Calculated properties

Q: What does vdW-DF-cx give for Na4SeS5 (Cm)?
A: The energy of mixing from Na2S3 and Na2Se3 in the Cmc21 structure is -1.508 meV/atom.